Calculated properties

β-Si3N4(0001) surface terminated with 6.0 OH and 6.0 NH per nm², band of the Si-O stretch of OH bonded to Si (3 modes per cell) at the reacting site before the step O-H* + HfCl4 → O-HfCl3* + HCl, 1.5 nm² per periodic cell
functional: rev-vdW-DF2
remark: not checked against measurements
per-cell infrared absorption intensity for light polarized normal to the surface: 96 km/mol

hydroxyl-covered monoclinic HfO2(001) with 7.6 bridged OH groups per nm², band of the O-H stretch of OH bonded to two Hf and Mo (one mode per cell) at the reacting site before the step O-H* + O-MoO2Cl* → (O)2MoO2* + HCl (earlier: MoO2Cl2 binds at O-H and loses Cl as HCl), 1.1 nm² per periodic cell
functional: PBEsol
remark: not checked against measurements; rough, from few k-points
per-cell infrared absorption intensity summed over x and y in the surface plane: 170 km/mol

α-quartz SiO2(0001), bare and siloxane-reconstructed, band of the antisymmetric Si-C stretch of CH3 bonded to Si (mixed with the rock of CH3 bonded to Si; one mode per cell) at the reacting site after the step SiMe3(NMe2) → SiMe3* + NMe2*, 1.4 nm² per periodic cell
functional: r2SCAN+rVV10
remark: not checked against measurements; the product may have lower forms
per-cell infrared absorption intensity for light polarized normal to the surface: 0.5 km/mol

hydroxylated (1-102) face of α-Al2O3 with 4.1 singly coordinated and 4.1 multiply coordinated OH groups per nm², band of the bend of OH bonded to three Al (the 3rd highest in wavenumber of 4 such; one mode per cell) at the reacting site after the step O-H* + SiMe3(NMe2) → O-SiMe3* + HNMe2, 1.2 nm² per periodic cell
functional: rev-vdW-DF2
remark: not checked against measurements; the product may have lower forms
per-cell infrared absorption intensity for light polarized normal to the surface: 15 km/mol